First-principles data

amorphous Al2O3 with 7.2 OH per nm², (benzene)(1,3-cyclohexadiene)ruthenium adsorbed, 1.11 nm² cell / r2SCAN+rVV10 (remark: includes a surface proton's move; one patch of a glass that a learned potential made; the slab has a lower form) / change in the cell's dipole moment on adsorption (positive if its positive end points outward): 0.13 e Å / zero-point correction to the adsorption energy: 0.03 eV / harmonic entropy of adsorption (250 °C, 1 bar): -184 J/(mol K)
single gas-phase pair of neutral In and Pb atoms, lowest electronic state obtained, classical binary collision, repulsive part of the potential only, energy in the centre-of-mass frame / scalar-relativistic LDA (remark: not checked against measurements) / momentum-transfer cross section (at 100 eV): 5.82 Å² / momentum-transfer cross section (at 300 eV): 3.88 Å² / momentum-transfer cross section (at 1000 eV): 2.25 Å² / momentum-transfer cross section (at 3000 eV): 1.26 Å²
unpassivated Pt(111) surface, reaction MoO2Cl2 → MoO2Cl* + Cl* (dissociative adsorption), 1.07 nm² slab cell / RPBE//r2SCAN+rVV10 (remark: r2SCAN+rVV10 missed its lab check on barriers; a higher saddle may lie on the way; a lower path may exist; its electronic state is in doubt; the saddle covers only a later part of the step; the saddle may be that of another motion) / activation barrier (from the start of the path): 0.12 eV / transition-state energy (relative to the separated reactants): 0.57 eV / reverse barrier: 0.00 eV / overall barrier (largest rise from any state to a later one): 0.58 eV
amorphous Ta2O5 with 4.7 OH per nm², reaction O-H* + Ti(OiPr)4 → O-Ti(OiPr)3* + iPrOH (first ligand exchange), 1.27 nm² cell / RPBE//r2SCAN+rVV10 (remark: r2SCAN+rVV10 missed its lab check on barriers; one patch of a glass that a learned potential made) / activation barrier (from the adsorbed state): 0.64 eV / transition-state energy (relative to the separated reactants): 0.69 eV / reverse barrier (from the adsorbed products): 0.40 eV / overall barrier (largest rise from any state to a later one, desorption included): 0.69 eV
amorphous HfO₂ with 6.7 OH/nm², reaction [I]* + Hf(NMe2)4 → NMe2* + [I]Hf(NMe2)3 (Hf(NMe2)4 = tetrakis(dimethylamido)hafnium) at a full inhibitor layer of iodoethane (bound by EtI → C2H5* + I*; 1.7 per nm²), less one molecule per cell,, A = 1.19 nm², P = 10 Pa / transition-state theory on ωB97M-V//r2SCAN+rVV10 (remark: not checked against measurements; from a constrained structure, not a true saddle; in the adsorbed product the ligand only bridges to the surface; one patch of a glass that a learned potential made; other bonds change too; the constraint may raise the top; the separated products may be too high; with estimated vibrations) / log10 of the net rate per site in s⁻¹, ignoring competing reactions (150 °C): -3.3 / log10 of the net rate per site in s⁻¹, ignoring competing reactions (250 °C): -2.8 / log10 of the net rate per site in s⁻¹, ignoring competing reactions (350 °C): -3.3
a free-standing (100) film of 6 cation layers cut from antipolar orthorhombic (Pbca) ZrO2, indexed on a 10.1 × 5.3 × 5.1 Å cell, with 1 HCl taken up on each face per 27 Å² cell / r2SCAN+rVV10 (remark: not checked against measurements) / change from the bulk in the spacing between cation layers 1 and 2 (counted from the surface, mean of both faces): 0.3 % / change from the bulk in the spacing between cation layers 2 and 3 (counted from the surface, mean of both faces): 0.1 % / change from the bulk in the spacing between cation layers 3 and 4 (counted from the surface, mean of both faces): 0.0 %
SiO₂ glass, one Cl2 molecule, passing through a ring of 7 Si and 7 O at one periodic cell's bottleneck, centred 2.2 Å from the nearest atom of the undisturbed structure, closest contact 2.79 Å between Cl of the gas and O of the glass / r2SCAN on r2SCAN+rVV10 geometries (remark: not checked against measurements; a learned potential made the glass) / barrier to permeation (highest point of the easiest path through the glass, relative to the free gas): 1.98 eV / barrier to diffusion (highest point of the easiest path through the glass, relative to the lowest site): 1.88 eV
Mo(CO)2 adsorbed on Mo/Si-terminated tetragonal MoSi2(110) / rev-vdW-DF2 / net Bader charge on the adsorbate: -0.91 e / work function change on adsorption (one adsorbate per 1.25 nm²): 0.46 eV / highest harmonic wavenumber of the adsorbate: 1617 cm-1
Nb (space group Im3̄m), N–vacancy complex, equilibrated vacancies, P_N₂ = 1 bar, provided no compound phase forms / PBEsol on rescaled r2SCAN geometries (remark: not checked against measurements) / log10 of the solubility in N atoms per host atom (800 °C): -2.3
gaseous Ta(NEt)F3, name: (ethylimido)trifluorotantalum / binary-encounter-Bethe (BEB) theory on Hartree-Fock orbitals with an ωB97M-V threshold (remark: not checked against measurements; Hartree-Fock's electronic state may differ from DFT's) / total electron-impact ionization cross section at 10 eV: 0.0206 Å² / total electron-impact ionization cross section at 12 eV: 0.485 Å² / total electron-impact ionization cross section at 15 eV: 1.22 Å² / total electron-impact ionization cross section at 20 eV: 3.29 Å² / total electron-impact ionization cross section at 30 eV: 7.51 Å² / total electron-impact ionization cross section at 50 eV: 11.6 Å²
one added water molecule (whole or as two hydroxyls) in amorphous In-Ga oxide (In:Ga = 3:1) / HSE06 (relaxed in HSE06) (remark: a learned potential made the glass; not checked against measurements, and a related check on crystals missed) / standard deviation over sites beside voids of the energy as two hydroxyls less that as the whole molecule: 0.48 eV
tin cluster (n = 2) on a bare theta-phase TaN(0001) substrate with an tantalum-terminated surface, lowest in energy among the heaped or upright isomers / GGA-PBEsol / shortest Sn-Sn distance within the cluster: 2.68 Å / shortest distance to a surface Ta atom: 2.84 Å / net Bader charge on the cluster: -0.27 e / net Hirshfeld spin moment on the cluster: 0.6 μB / adhesion energy against the free cluster frozen in this shape (positive if bound): 4.11 eV
diamond-cubic Ge (space group Fd3̄m), Bi substitutional (Bi_Ge), charge state +1, free-carrier scattering neglected, defect concentration 1 × 10²⁰ cm⁻³ / PBEsol (partly with r2SCAN force constants) + T-matrix and Boltzmann transport (remark: the same calculation in r2SCAN missed its lab check on dopants that give free carriers; the host's gap nearly or wholly closes in this functional) / lattice thermal conductivity at 300 K (free paths limited by boundaries to 20 nm): 5.94 W/(m K) / lattice thermal conductivity at 300 K (free paths limited by boundaries to 100 nm): 11.0 W/(m K) / lattice thermal conductivity at 300 K (free paths limited by boundaries to 1000 nm): 17.7 W/(m K)
GeSi₃ (space group P4̄m2), Hf dopant on a Ge site (Hf_Ge), alloy with ordered site occupancies / r²SCAN (remark: may be far off, from a poor partition) / Bader charge of the Hf atom (defect charge 0): 1.51 e
Ti in place of one Sc atom 4.9 Å below the Al/Sc-terminated Al3Sc(111) surface / rev-vdW-DF2 (remark: this method missed its lab check on pure metals) / substitution energy (Ti taken from solid Ti, Sc returned to solid Sc): 0.33 eV
MgF₂(110) facet, reaction Mg(CH3)2* → Mg vacancy + Mg(CH3)2(g) at a top Mg atom (originally bonded to 5 F), lateral cell area of 1.58 nm² / RPBE//r2SCAN+rVV10 (remark: not checked against measurements) / desorption energy of the etch product: 1.08 eV
electron attachment to an isolated Mo(CO)(PF₃) molecule with dissociation into neutral Mo(CO) and the PF₃⁻ anion / B2GP-PLYP-D3(BJ)//ωB97X-D3(BJ) (remark: not checked against measurements; a ground state's spin is unsure) / thermochemical threshold energy at 0 K: 2.29 eV
H-terminated Si(001)-(2×1) apart from the reaction site, with one subsurface Ge atom directly below the reaction site, reaction Cl* + H* → HCl(g) (recombinative desorption) at neighbouring atoms of two dimers in one row (Si-Cl and Si-H), 2.36 nm² slab cell / HSE06-D3(BJ)//r2SCAN+rVV10 with a CCSD(T) cluster correction (remark: not checked against measurements) / reaction energy (to the adsorbed products, before desorption): 3.20 eV
low-density amorphous InGaZnO₄ (5.53 g/cm³), O atom (bonded to 1 Ga and 2 Zn; 3.34 Å from the defect) at an O vacancy holding two H (charge 0; as two H on metals; the missing O was bonded to 1 Ga and 2 Zn; nearest metals Zn at 1.7 Å, Ga at 2.2 Å, Zn at 2.6 Å, Zn at 3.3 Å and Ga at 3.7 Å) / HSE06 on r2SCAN geometries (remark: such values missed their lab check; a learned potential made the glass; includes a lasting rearrangement of the glass) / quadrupole coupling C_Q of ¹⁷O: 5.75 MHz
Ru(0001) (clean surface), C atom (bonded to H, 2 C and Ru; one of 5 alike) of intact adsorbed (benzene)(1,3-cyclohexadiene)ruthenium, areal coverage of 0.99 per square nanometer / PBEsol ΔSCF on r2SCAN+rVV10 geometries (remark: its lab check passed, but had no case like this; partly dissociated, with a bond stretched by over 18%; at best metastable, as a reacted form is lower) / core-level C 1s binding energy (from the Fermi level, calibrated to one measured line): 284.28 eV
YF3(010), reaction Y* + 3 F* + Hacac(g) → Y vacancy + YF2(acac)(g) + HF(g) at a top Y atom (originally bonded to 8 F), 1.66 nm² cell / RPBE//r2SCAN+rVV10 (remark: r2SCAN+rVV10 missed its lab check on which materials etch) / overall reaction energy per atom removed: 2.90 eV
wurtzite ZnO (space group P63mc), Ag on Zn's site, charge 0, spin 1/2, about C3v symmetry, nucleus: Zn with 4 O at 1.94 to 1.98 Å, 3.3 Å from the atom with the most spin, mean of 6 alike / PBEsol on HSE06 geometries (remark: the isotropic part lacks core polarization) / isotropic ⁶⁷Zn hyperfine coupling a: -2.20 MHz / axial ⁶⁷Zn hyperfine coupling b (A∥ = a + 2b): -0.28 MHz
C on Si's site near the interface of SiO2 on 4H-SiC(1-100), 2.8 Å into the 4H-SiC from interface 1, at a site bonded to 4 C / r²SCAN (remark: one site in one model; shallow levels aren't counted) / stable charge across the gap of 4H-SiC: 0.00 e
gas-phase dissociative ionization e⁻ + Ga(NMe3) → Ga⁺ + NMe3 + 2 e⁻ / CCSD(T)//ωB97X-D3(BJ) (remark: not checked against measurements) / thermochemical threshold energy at 0 K: 6.48 eV
stepped (0001̄) surface of 4H-SiC (bilayer step height), all other surface sites capped by H, reaction SiCl2(g) → SiCl2* (addition to dangling bonds; the Si atom bridges the two sites) at an atom of a step's edge and a top atom bonded to it (bare Si and bare C), 2.62 nm² slab cell / HSE06-D3(BJ)//r2SCAN+rVV10 (remark: not checked against measurements; one of the step's bonds has already formed) / adsorption energy before reaction (negative if bound): -2.06 eV
second saddle point on the path by which water cleaves the In–P bond of the InP model compound InCl₂(H₂O)-PH₂ in aqueous solution, 3 further explicit waters, in pure water, hydrolysis; at this point: In-P breaks / ωB97M-V/SMD//B3LYP-D4 / In-P Wiberg bond order (bond to the leaving group): 0.12 / intrinsic atomic orbital charge on the central In: 1.29 e / intrinsic atomic orbital charge on the leaving P: 0.08 e
Si(OH)₃-NH₂ + N(CH₃)₄⁺/OH⁻ reaction in water (Si–N cleavage, silicon nitride cluster model), microsolvated by 3 additional H2O, c(preassociated etchant) = 1 mol/L, associative path / PBE0-D3(BJ)/SMD//B3LYP-D4 (remark: this method missed its lab check; in ωB97M-V/SMD it lies below a neighboring minimum, so is no barrier from that side) / Gibbs energy of the third transition state relative to the separated reactants (H transfer, 25 °C): -3.9 kJ/mol / Gibbs energy of the fourth transition state relative to the separated reactants (Si-N breaks, 25 °C): -5.2 kJ/mol
the reaction C2H5* → CH3CH* + H* on Si-terminated MnP-type RhSi(011) (axes b < a < c) / harmonic transition-state theory on rev-vdW-DF2 (remark: this method missed its lab check on barriers) / log10 of the forward rate constant in s⁻¹ (200 °C): 1.4 / log10 of the forward rate constant in s⁻¹ (300 °C): 3.3 / log10 of the forward rate constant in s⁻¹ (400 °C): 4.7 / log10 of the backward rate constant in s⁻¹ (300 °C, per site at unit coverages): 9.4
clean (100) surface of TiN, bis(ethylcyclopentadienyl)ruthenium adsorbed on a full inhibitor layer of CF3COOH (bound by CF3COOH → C2O2F3* + ½ H2; 5.6 per nm²), lateral cell area: 1.78 nm² / transition-state theory on r2SCAN+rVV10 (remark: not checked against measurements; with estimated vibrations) / Arrhenius activation energy of molecular desorption (250 °C): 0.63 eV / log10 of the prefactor of molecular desorption in s⁻¹ (250 °C): 18.2 / log10 of the rate constant of molecular desorption in s⁻¹ (150 °C): 10.7 / log10 of the rate constant of molecular desorption in s⁻¹ (250 °C): 12.2
interstitial O in a stack of amorphous Al2O3 between W(110) electrodes, 1.5 Å from the electrode's outer plane at interface 2, 8.8×10¹³ per cm² / HSE (remark: one site in one model; unstable Bader basins) / number of Bader electrons that the electrode gains from the defect: -1.13 / Bader charge of the O atom: -1.39 e
single gas-phase pair of neutral Fe and La atoms, unrestricted formalism, lowest electronic state obtained / scalar-relativistic r2SCAN / expectation value of S² (0.3 Å apart): 3.76 / expectation value of S² (0.35 Å apart): 0.75 / expectation value of S² (0.4 Å apart): 0.75 / expectation value of S² (0.45 Å apart): 3.76 / expectation value of S² (0.5 Å apart): 3.76 / expectation value of S² (0.6 Å apart): 0.76
hydrolytic cleavage of the Si–O bond in aqueous Si(CH₃)₃-OSi(CH₃)₃, 3 additional explicit water molecules, pure water, direct pathway without an adduct / PBE0-D3(BJ)/SMD//B3LYP-D4 (remark: this method missed its lab check) / Gibbs energy barrier at 25 °C (largest rise from the reactants or any minimum reached first): 160.6 kJ/mol / log10 of the Eyring rate per bond in s⁻¹ (25 °C, in pure water): -15.3